crystal	case	method	remark	P_min (q = -1, EF at VBM), lowest principal value of the elastic dipole tensor Pij (P > 0 for expansion) [eV]	intermediate principal value of the elastic dipole tensor (positive = expansive) for charge state -1, Fermi level at the VBM [eV]	largest principal value of the elastic dipole tensor in charge state -1 with the Fermi level at the VBM (positive for lattice expansion) [eV]
low quartz (silicon(IV) oxide)	interstitial Ag, in its lowest form at each charge	DD-r2SCAN	a doubtful state; not checked against measurements	6.6	8.3	17.3